{"compound": "aqueous [Ru(SO4)(OH)(H2O)4]⁻", "system": "octahedral, singlet, ligand bound by 1 sulfuryl O; ligand, in any protonation state: sulfate", "method": "ωB97M-V/SMD//B3LYP-D4 with no outer waters", "Wiberg bond order from Ru to the ligand's sulphuryl O": 0.32, "ruthenium–hydroxo Wiberg bond order (WBO)": 0.44, "minimum Ru–water Wiberg bond order": 0.23, "largest Ru–O(water) Wiberg bond index": 0.29}